{"compound": "orthorhombic LuCuB5O10", "space_group": "Ibam, no. 72", "method": "DFT (r2SCAN)", "hole mass along the b-axis [mₑ]": 4.1, "a-axis hole mass mh,a [mₑ]": 13, "c-axis hole effective mass [mₑ]": 16}
{"compound": "tetragonal Ti2Cu3", "space_group": "I4/mmm, no. 139", "method": "DFT (r2SCAN)", "mean Bader basin volume V_Bader of Ti [Å3]": 10.8, "mean Bader basin volume V_Bader of Cu [Å3]": 15.6}
{"compound": "cubic YNiPdSn", "space_group": "F-43m, no. 216", "method": "DFT (r2SCAN)", "DOS at EF with SOC [per eV per atom]": 0.56}
{"compound": "hexagonal BaAuBi", "space_group": "P-6m2, no. 187", "method": "r2SCAN+rVV10", "bulk modulus B0 [GPa]": 47}